With r2SCAN+rVV10, we obtain for AuAlTe2 (No. 72) an elastic constant C44 of 17.0 GPa, an elastic constant C55 of 16.7 GPa and an elastic constant C66 of 18.7 GPa.
Calculations on CaLa4P5 (No. 71) with r2SCAN+rVV10 yield an unscreened Drude ħω_p of 2.29 eV, a minimum unscreened plasma energy over polarizations of 1.74 eV, a lowest plasmon frequency of 10.54 eV, a fraction of incident sunlight absorbed by an opaque specimen of 68 %, a visible light transmittance of a 10 nm film of 55 % and a spectral width of the hyperbolic regime of 0.00 eV.